DFT-r2SCAN run on cubic perovskite Rh3ScB, C_{B} center, 25% C doping finished: DOS within ~0.4 eV of E_F = 0.485 states/eV per atom
GFN1-xTB (tight binding) run on CGe4Si7 (Cm), Ga_{Ge} center (next to 2 Ge and 2 Si), 12.5% Ga doping finished: DOS within ~0.4 eV of E_F = 0.225 states/eV per atom
DFT-r2SCAN run on B2 SiRu, neutral C_{i} center, supercell of 32 atoms (remark: doubtful) finished: DOS within ~0.4 eV of E_F = 0.261 states/eV per atom
DFT-PBEsol run on ordered Hf0.75Ti0.25N (Pm-3m) finished: DOS within ~0.4 eV of E_F = 0.356 states/eV per atom
DFT (LDA) run on carborundum (C2) finished: DOS within ~0.4 eV of E_F = 0.192 states/eV per atom
DFT-r2SCAN run on IrPt (R-3m), neutral Ir vacancy, 32-atom cell finished: DOS within ~0.4 eV of E_F = 1.265 states/eV per atom
vdW-DF2 run on WTaSe4 (P-6m2), S_{Se} center (next to 3 W), on 1 of 16 sublattice sites finished: DOS within ~0.4 eV of E_F = 0.369 states/eV per atom
LAK run on Mo3TiS8 (P-6m2) finished: DOS within ~0.4 eV of E_F = 0.112 states/eV per atom